DFT results

HSE06-D3(BJ)//r2SCAN+rVV10 with a CCSD(T) cluster correction gives the reaction Si-H* + SiH3(NSi2H6) → Si-SiH3* + disilazane (ligand exchange on a hydrogen-ended surface) on Si(100)-(2×1), with one H on each dimer atom (1.18 nm² cell) (remark: not checked against measurements) an activation energy from the adsorbed state of 1.81 eV, an energy of the transition state with respect to the infinitely separated reactants of 1.22 eV, a back-reaction barrier from the surface-bound products of 1.35 eV and an overall barrier height including desorption, max(Ej − Ei) over all states i and later states j of 1.81 eV.